First-principles data

With DFT (PBEsol), we obtain for CsRbSb2O5 (space group P1) a formation energy of -1.59 eV/atom.
Calculations on tetragonal Ni$_{2}$FeGaN (space group P4/mmm) with DFT (PBEsol) yield a formation energy of -0.25 eV/atom.
Calculations on monoclinic MnNi$_{2}$Co$_{3}$ (space group C2/m) with hybrid DFT (HSE06) (remark: doubtful: it includes the strain energy of another functional's geometry) yield a formation energy of -0.05 eV/atom.
With r2SCAN+rVV10, we obtain for orthorhombic CrGeO$_{3}$ (space group Pmma) (FM state) a formation energy of -1.84 eV/atom.
With hybrid DFT (HSE06), we obtain for cubic TiRu$_{4}$In (space group F-43m) a formation energy of 0.02 eV/atom.
With DFT (r2SCAN), we obtain for rhombohedral In$_{2}$PbZrO$_{6}$ (space group R3) a formation energy of -2.23 eV/atom.
Calculations on monoclinic Sc$_{8}$Au$_{6}$InSn (space group C2/m) with rMS-RPBEl (remark: doubtful: it includes the strain energy of another functional's geometry) yield a formation energy of -0.82 eV/atom.
Calculations on orthorhombic ordered Hf$_{0.5}$Ti$_{0.5}$MoSi$_{2}$ (space group Pmm2) with PET-OMat-S (machine-learned potential) yield a formation energy of -0.35 eV/atom.
Calculations on tetragonal ordered NbMo$_{0.5}$W$_{0.5}$S$_{5}$ (space group P-4m2) with DFT (r2SCAN) yield a formation energy of -0.55 eV/atom.
With DFT (PBEsol), we obtain for tetragonal LaRhTl$_{4}$Si$_{2}$ (space group P4/mmm) a formation energy of -0.08 eV/atom.
With DFT (r2SCAN), we obtain for hexagonal CrGa$_{2}$ (space group P6/mmm) a formation energy of 0.08 eV/atom.
With SCAN, we obtain for RuSn2 (space group P4/mmm) (remark: doubtful: it includes the strain energy of another functional's geometry) a formation energy of -0.07 eV/atom.
Calculations on monoclinic SrMg$_{5}$Se$_{6}$ (space group C2/m) with DFT (PBEsol) yield a formation energy of -1.36 eV/atom.
With DFT (r2SCAN), we obtain for rhombohedral Re$_{3}$ZrS$_{4}$Te$_{4}$ (space group R3m) a formation energy of -0.61 eV/atom.
With RPA@r2SCAN, we obtain for WSi4C5 (space group P3m1) a formation energy of -0.06 eV/atom.
Calculations on tetragonal HfW$_{3}$N$_{2}$ (space group P4mm) with rSCAN (remark: doubtful: it includes the strain energy of another functional's geometry) yield a formation energy of -0.71 eV/atom.